Simulation summary

When an S vacancy near the interface of a-HfO2 on ML WS2 (1.5 Å into the monolayer WS2 from interface 1) is calculated with r2SCAN+rVV10 (remark: one site in one model; one charge is only metastable; the same calculation in HSE06 missed its lab check), the E(-1/-2) − E_v, 1L-WS2 is 1.92 eV.